Simulation summary

Al7P3AsSb3 in R3m | PET-MAD-S 1.6+D3(BJ) (machine-learned potential) | modulus of rigidity (Hill average) 35.86 GPa | VRH-averaged elastic modulus E 91.05 GPa | C11 116.1 GPa | C12 41.74 GPa | C13 35.15 GPa | C33 137.5 GPa
CaCuGe in P-6m2, constrained to the SrCuGe lattice | DFT (r2SCAN) | computed E_gap 0.00 eV